DFT results

Within r2SCAN + T-matrix and Boltzmann transport, a Zn interstitial defect in 3C-carborundum [F-43m, #216] (q = +2, defect density 1×10²⁰ cm⁻³, without phonon-carrier scattering) (remark: this method missed its lab check on dopants that give free carriers; the defect's scattering is probably a little low) is found to have a mean phonon-defect scattering rate (2 THz) of 0.59 ns⁻¹, a mean phonon-defect scattering rate (3 THz) of 4.6 ns⁻¹, a mean phonon-defect scattering rate (4 THz) of 35 ns⁻¹, a mean phonon-defect scattering rate (6 THz) of 260 ns⁻¹, a mean phonon-defect scattering rate (8 THz) of 91 ns⁻¹ and a mean phonon-defect scattering rate (12 THz) of 130 ns⁻¹.
Within r2SCAN + T-matrix and Boltzmann transport, substitutional Pt in diamond (carbon) (defect charge -1, spin moment 3 μB, concentration 1·10²⁰ cm⁻³, neglecting scattering by free electrons and holes) (remark: this method missed its lab check on dopants that give free carriers; leaves out scattering by the defect's spin or reorientation) is found to have a mean phonon-defect scattering rate (4 THz) of 160 ns⁻¹, a mean phonon-defect scattering rate (6 THz) of 140 ns⁻¹, a mean phonon-defect scattering rate (8 THz) of 48 ns⁻¹, a mean phonon-defect scattering rate (12 THz) of 48 ns⁻¹, a mean phonon-defect scattering rate (16 THz) of 110 ns⁻¹ and a mean phonon-defect scattering rate (24 THz) of 120 ns⁻¹.